First-principles data

We ran hybrid DFT (HSE06) on a sheet of SeTeW (remark: doubtful) and found that its ionization potential is 4.95 eV. We ran revPBE on a sheet of PtSe₄Sn (+1% biaxial strain in its plane) and found that its ionization potential is 5.41 eV. We ran DFT (PBEsol) on a sheet of InSbSeTe₂ and found that its ionization potential is 5.09 eV. When a sheet of AlInO₃ (on the lattice of GaAlO3) is calculated with PBEsol+SOC (remark: doubtful), the ionization potential is 8.51 eV. When a sheet of ZrTiP2Cl2 is calculated with DFT (PBEsol) (remark: doubtful), the ionization potential is 6.24 eV. When a sheet of BN is calculated with hybrid DFT (HSE06), the ionization potential is 6.64 eV. When a sheet of HfS₄Se₂Sn₂ (+2.4% biaxial strain in its plane) is calculated with HSE06@PBE (remark: doubtful), the ionization potential is 7.04 eV. When a sheet of Mo₂STe₃ is calculated with PBE+SOC (remark: doubtful), the ionization potential is 5.09 eV. When a sheet of HfS₂Se₂Ti (+0.5% uniaxial strain along a shortest lattice vector) is calculated with DFT (PBE) (remark: doubtful), the ionization potential is 5.67 eV. When a sheet of HfPtS₄ (+1% biaxial strain in its plane) is calculated with HSE03, the ionization potential is 6.47 eV. We ran DFT (PBEsol) on a sheet of GaIn₅Se₄Te₂ (+1.5% biaxial strain in its plane) (remark: doubtful) and found that its ionization potential is 5.73 eV. When a sheet of OPb (+1% uniaxial strain along a shortest lattice vector) is calculated with DFT (PBEsol), the ionization potential is 4.69 eV. When a sheet of Bi2Te3 is calculated with revTPSS, the ionization potential is 5.48 eV. We ran DFT (PBE) on a sheet of CdP₂S₆Zn (+1% biaxial strain in its plane) and found that its ionization potential is 6.26 eV. When a sheet of GaS is calculated with HSE06@PBE, the ionization potential is 6.77 eV. When a sheet of CdF2 is calculated with PBE+D3(BJ), the ionization potential is 8.85 eV. We ran DFT-LDA on a sheet of S₂Zr (+4% uniaxial strain along a shortest lattice vector) and found that its ionization potential is 6.47 eV. We ran TPSS on a sheet of GaIn₅Se₆ (+2.4% biaxial strain in its plane) and found that its ionization potential is 5.90 eV. When a sheet of AlN (+1.6% uniaxial strain along a shortest lattice vector) is calculated with PBE0@PBE, the ionization potential is 6.61 eV. We ran DFT-LDA on a sheet of GeO and found that its ionization potential is 5.92 eV. We ran BLYP on a sheet of PbTe and found that its ionization potential is 4.52 eV. We ran RPBE on a sheet of Ge₂SSe₃ and found that its ionization potential is 5.56 eV. When a sheet of Mo₂S₃Se (-1.6% biaxial strain in its plane) is calculated with DFT (r2SCAN) (remark: doubtful), the ionization potential is 5.66 eV. When a sheet of GeS (on the lattice of GeSe) is calculated with DFT (r2SCAN), the ionization potential is 5.50 eV. We ran DFT (PBEsol) on a sheet of PtS₄Se₂Sn₂ (+0.8% biaxial strain in its plane) and found that its ionization potential is 6.21 eV. When a sheet of Ga₂SSe is calculated with HSE06@PBE (remark: doubtful), the ionization potential is 6.65 eV. When a sheet of BiSbTe3 is calculated with HSE06@PBE (remark: doubtful), the ionization potential is 5.16 eV. We ran BLYP on a sheet of BiSb3Te6 and found that its ionization potential is 4.70 eV. When a sheet of GaTe is calculated with PBE+D3(BJ), the ionization potential is 4.93 eV. When a sheet of Cl₂Ni (+2.4% biaxial strain in its plane) is calculated with hybrid DFT (HSE06), the ionization potential is 8.12 eV. When a sheet of Ga3Se2S is calculated with DFT (r2SCAN), the ionization potential is 6.20 eV. When a sheet of InS (-1.2% uniaxial strain along a shortest lattice vector) is calculated with hybrid DFT (HSE06), the ionization potential is 6.95 eV.